Computed values

BLYP predicts that BaCaF2 (C2/m) has a calculated bandgap of 0.0 eV. HISS gives TaNb4N5 (P-6m2) a calculated bandgap of 0.0 eV.